{"formula": "CaHfNi2", "sg": "#123", "xc": "mBEEF", "V/N [Å³/atom]": 17.9}
{"formula": "GeMgO6Sc2", "sg": "#164", "case": "(0001) plane strained biaxially by -0.8%", "xc": "r²SCAN", "remark": "without LO-TO splitting", "maximum zone-center phonon frequency (no LO-TO splitting) [cm^-1]": 829}
{"formula": "AsCsZn", "sg": "#194", "xc": "HSE06", "calculated bandgap [eV]": 1.02}
{"formula": "Zn2PbO4", "sg": "Fd-3m", "xc": "HSE12", "V/N [Å³/atom]": 12.0}